PBEsol gives SrPd2P4 [I4/mmm] (remark: doubtful) an intrinsic resistivity at 300 K of 57.4 μΩ cm. SevenNet-0 (machine-learned potential) gives Ca2Pd3Si [R-3m] a lowest zone-center optical phonon frequency (negative if imaginary) of 68.16 1/cm. HSE06+D3(BJ) gives InSe3 [P1] an E_form of -0.33 eV per atom. HSE12s+SOC predicts that VPt [P4/mmm] (-1% biaxial strain in the (001) plane) has a density of states within about 0.2 eV of the Fermi energy of 0.426 states/eV per atom, a ⟨vF⟩ of 6.910 10⁵ m/s, a strain energy per atom of 4.782 meV atom⁻¹ and a mean biaxial stress (tension positive) of -6.171 GPa.